Simulation summary

| formula | case | theory | ¹⁴N Fermi contact hyperfine constant [MHz] | nitrogen-14 anisotropic hyperfine parameter (A∥ − a)/2 [MHz] | ¹⁴N NQCC [MHz] | integrated spin magnetization in the atom's Voronoi volume [electrons] |
|---|---|---|---|---|---|---|
| beta-Si3N4 | substitutional scandium on the silicon site (Sc_Si), charge 0, spin 1/2, about Cs symmetry, nucleus: N with 3 Si at 1.75 to 1.77 Å, 2.83 Å from the atom with the most spin, mean of 2 alike | DD-PBE0 on HSE06 geometries | 7.53 | 5.98 | -1.26 | 0.105 |